Simulation summary

## baddeleyite (zirconium dioxide), ruthenium substitutional on zirconium (RuZr), spin-1/2 center with charge -3 and roughly C1 symmetry
PBEsol on HSE06 geometries results
remark: this charge is never the stable one
total net spin on oxygen atoms: 0.17 electrons
total net spin on ruthenium atoms: 0.86 electrons
total net spin on zirconium atoms: -0.03 electrons